We ran SOGGA on orthorhombic Al₄GaP₂As₃ (Imm2) and found that its calculated smallest direct gap is 1.326 eV.
When tetragonal Ca₃STe₂ (I4/mmm) (constrained to the Sr₃STe₂ lattice) is calculated with hybrid DFT (HSE06), the calculated smallest direct gap is 2.991 eV.